Simulation summary

With HISS, we obtain for a regular Si-O bond near the interface of SiO2 on Si0.75Ge0.25(001) strained to Si (0.6 Å into the Si0.75Ge0.25 from interface 1, total charge 0, reaction: Si-O + H2 → Si-H + H-O) (remark: one path at one site in one model; not checked against measurements) an apparent activation energy relative to the separated neutral site and gas-phase H₂ of 2.71 eV and a final-state energy, E_FS, with the bare neutral site and H₂ in the gas phase as the energy zero of 1.91 eV.

Calculations on a regular Al-O bond near the interface of amorphous Al2O3 on amorphous InGaZnO4 (0.1 Å into the amorphous InGaZnO4 from interface 1, total charge 0, reaction: Al-O + H2 → Al-H + H-O) with r2SCAN (remark: one path at one site in one model; the bonds that change differ from those named; a doubtful saddle; no saddle lies above both ends; not checked against measurements) yield an apparent activation energy relative to the separated neutral site and gas-phase H₂ of 2.16 eV.